Calculated properties

Formula & System & Theory & Remark & Result \\
\hline
interstitial N at the metastable form of the Σ5 (310)[001] symmetric tilt grain boundary in θ-CuAl2 & one solute atom per 0.91 nm² & PBEsol & not checked against measurements; a lower structure may exist & Rice-Wang strengthening energy per solute atom (positive = strengthening, negative = embrittling), solute in its most stable site on either fracture surface -0.07 eV \\
Cl replacing W at the coincidence heterointerface of the tetragonal polymorph of WSi$_2$, (110) face, and the Ta-terminated (0001) face of WC-prototype TaN & one solute atom per 0.71 nm², matched at 4:9 surface cells, rotated by 0.2°, TaN strained by 3.1% and 2.3% & RPBE & the same calculation in r2SCAN missed its lab check; an idealized interface, with no sites tried inside the TaN; the conductor would break within itself first & Rice-Wang ΔW$_{sep}$ per solute, solute retained on the cleaved TaN surface (< 0 embrittling) -4.85 eV \\
Si_Al at the Σ3 (111)[1$\bar{1}$0] STGB in CsCl-type IrAl & one solute atom per 0.62 nm² & RPBE & not checked against measurements; the fracture surfaces are metastable & Rice-Wang strengthening energy per solute atom (positive = strengthening, negative = embrittling), solute in its most stable site on either fracture surface -0.60 eV \\
N interstitial at the Σ3 (111)[1$\bar{1}$0] symmetric tilt grain boundary in CsCl-type RhAl & one solute atom per 0.61 nm² & r2SCAN & not checked against measurements; the fracture surfaces are metastable & Rice-Wang strengthening energy per solute atom (positive = strengthening, negative = embrittling), solute in its most stable site on either fracture surface -1.55 eV; areal change in separation energy caused by the solute, for the most favorable site on either fracture surface -0.40 J/m²; fracture-surface segregation energy, lowest over the sites of both surfaces, relative to interstitial solute in bulk RhAl (negative = attractive) -2.83 eV \\
interstitial F at the Al$_3$Sc(111)/N-terminated TiN(111) coincidence interface & one solute atom per 0.87 nm², matched at 1:4 surface cells, rotated by 0°, TiN strained by -3.4% and -3.4% & PBEsol & the same calculation in r2SCAN missed its lab check; an idealized interface, with no sites tried inside the TiN; the fracture surfaces are metastable; the conductor would break within itself first & Rice-Wang ΔW$_{sep}$ per solute, solute retained on the cleaved TiN surface (< 0 embrittling) -0.70 eV \\
Cl on the Si site at the coincidence interface between B20 CoSi(001) and Ti-terminated TiN(111) & one solute atom per 1.15 nm², matched at 6:15 surface cells, rotated by 0°, TiN strained by 1.5% and -2.4% & PBEsol & the same calculation in r2SCAN missed its lab check; an idealized interface, with no sites tried inside the TiN; the interface was relaxed in a higher electronic state; the conductor would break within itself first & Rice-Wang ΔW$_{sep}$ per solute, solute retained on the cleaved TiN surface (< 0 embrittling) -3.11 eV \\
Ta-doped (11$\bar{2}$2)[1$\bar{1}$00] symmetric tilt GB in hcp Ru & one solute atom per 0.95 nm² & RPBE & only its sign in r2SCAN was checked against measurements & Rice-Wang change in work of separation per solute atom, solute left in its as-cleaved position (negative if embrittling) 0.27 eV \\
nitrogen impurity at the CSL Σ9 (221)[1$\bar{1}$0] symmetric tilt boundary in fcc rhodium & one solute atom per 0.87 nm² & r2SCAN & only its sign was checked against measurements; the host has moments that may be an artifact & Rice-Wang change in work of separation per solute atom, solute left in its as-cleaved position (negative if embrittling) -1.00 eV; change in work of separation per unit area (solute left in its as-cleaved position) -0.18 J/m² \\
Ti at the Mo/TaN coincidence phase boundary, (110) plane of Mo against the Ta-terminated (0001) plane of WC-type TaN & one solute atom per 1.05 nm², matched at 15:14 surface cells, rotated by 0.4°, TaN strained by 1.4% and -0.7% & RPBE & the same calculation in r2SCAN missed its lab check; an idealized interface, with no sites tried inside the TaN & Rice-Wang strengthening energy per solute atom (positive = strengthening, negative = embrittling), solute remaining on the Mo surface -0.20 eV \\
Cl substituting for Cu at the coincidence interface of Al-terminated θ-CuAl2(001) with TiN(001) & one solute atom per 0.72 nm², matched at 1:4 surface cells, rotated by 0°, TiN strained by 0.3% and 0.3% & RPBE & the same calculation in r2SCAN missed its lab check; an idealized interface, with no sites tried inside the TiN & Rice-Wang ΔW$_{sep}$ per solute, solute retained on the cleaved TiN surface (< 0 embrittling) -2.24 eV \\
Al$_3$Sc(111) / TaN(0001) (WC type, N-terminated) coincidence interface containing interstitial C & one solute atom per 0.87 nm², matched at 1:4 surface cells, rotated by 0°, TaN strained by -1.6% and -1.6% & PBEsol & the same calculation in r2SCAN missed its lab check; an idealized interface, with no sites tried inside the TaN; the conductor would break within itself first; the fracture surfaces are metastable & Rice-Wang ΔW$_{sep}$ per solute, solute retained on the cleaved TaN surface (< 0 embrittling) -0.58 eV \\
F at the coincidence interface of Rh(111) with Si-terminated 3C-SiC(111) & one solute atom per 0.75 nm², matched at 4:3 surface cells, rotated by 30°, SiC strained by 0.7% and 0.7% & r2SCAN & this method missed its lab check; an idealized interface, with no sites tried inside the SiC; the conductor would break within itself first & Rice-Wang strengthening energy per solute atom (positive = strengthening, negative = embrittling), solute remaining on the Rh surface -1.42 eV; change in work of separation per area for cleavage that leaves the solute on rhodium -0.30 J/m² \\